Calculated properties

When an O atom (bonded to 1 In, 1 Ga and 1 Zn; 2.48 Å from the defect) at interstitial H (charge -1; as H on metal; nearest metals Ga at 1.6 Å, Zn at 1.8 Å, Zn at 2.5 Å, Ga at 2.6 Å and Zn at 2.7 Å) in amorphous InGaZnO₄ quenched at 3 K/ps is calculated with HSE06 on r2SCAN geometries (remark: such values missed their lab check; a learned potential made the glass; usually not the lowest form at this charge), the ¹⁷O QCC (C_Q) is 3.16 MHz.